(100) surface of silicon, initially bare with p(2×2) buckled dimers, after addition of 10.2 chlorine atoms per square nanometer, one impact of a neutral 25 eV Ar atom, at normal incidence, lateral offsets 1.95 Å from Cl (1.1 Å down from the top) and 1.75 Å from Si (4.3 Å down from the top), surface at 0 K by DFT-r2SCAN (remark: not checked against measurements; a longer run might end differently; one trajectory, not a mean) => total-energy difference, final state (relaxed slab, departed species at rest) minus initial state (undisturbed slab, free projectile) 0.93 eV
initially bare TiN(100), after adding 8.4 Cl per nm², one impact of a neutral 50 eV Ar atom, incident normally, aim point 0.1 Å from the uppermost atom, Cl, path passing Cl 2.2 Å above the top at 0.10 Å and Ti at the top at 0.10 Å, slab at 0 K by DFT-r2SCAN (remark: not checked against measurements; an atom too slow to escape was removed all the same; one trajectory, not a mean) => total-energy difference, final state (relaxed slab, departed species at rest) minus initial state (undisturbed slab, free projectile) 2.85 eV
GaN(0001) with three Cl for every four top Ga atoms, one impact of a neutral 50 eV Ar atom, incident along the normal, on a line that passes 1.65 Å from Cl 1.8 Å above the top and 1.91 Å from Cl 1.8 Å above the top, slab at 0 K by r²SCAN+rVV10 on r²SCAN geometries (remark: not checked against measurements; a longer run might end differently; one trajectory, not a mean) => total-energy difference, final state (relaxed slab, departed species at rest) minus initial state (undisturbed slab, free projectile) 10.01 eV
α-cristobalite SiO2(101) with 4.9 F per nm², one impact of a neutral 50 eV Ar atom, incident along the normal, on a line that passes 0.67 Å from F 0.9 Å above the top and 1.21 Å from Si 0.6 Å below the top, slab at 0 K by r²SCAN+rVV10 on r²SCAN geometries (remark: not checked against measurements; one trajectory, not a mean) => total-energy difference, final state (relaxed slab, departed species at rest) minus initial state (undisturbed slab, free projectile) 3.37 eV